Computed values

Compound; Space group; Method; Remark; E − E_hcp [meV per atom]
krypton; Im-3m; r²SCAN+D4; doubtful: it includes the strain energy of another functional's geometry; 2.99